Calculated properties

| compound | symmetry | method | C_abs/V of a small sphere in water (400–700 nm) [μm²/μm³] | C_abs/V of a small sphere in water (700–1350 nm) [μm²/μm³] |
|---|---|---|---|---|
| In2LaBa | P4/mmm | r2SCAN | 25 | 4.7 |
| Y2IrAl8 | P4/mmm | r2SCAN | 12 | 5.1 |
| AuPdS2 | R-3m | r2SCAN | 16 | 8.2 |
| AgAuAl | P-6m2 | r2SCAN | 13 | 4.1 |
| Rh2YLa2 | P4/mbm | r2SCAN | 11 | 4.2 |
| Al8Fe4Ho | I4/mmm | r2SCAN | 15 | 5.6 |
| ZnPd4Y2Si3 | P-4m2 | r2SCAN | 27 | 6.2 |
| Ga12FeTb4 | Im-3m | r2SCAN | 11 | 3.8 |
| Zn3Ag4La2 | Fmmm | r2SCAN | 23 | 4.8 |
| CuCaN | P4/mmm | r2SCAN | 12 | 3.7 |
| Al4Au5Ag | Immm | r2SCAN | 14 | 3.8 |
| CuRuLa2 | P21/m | r2SCAN | 12 | 4.1 |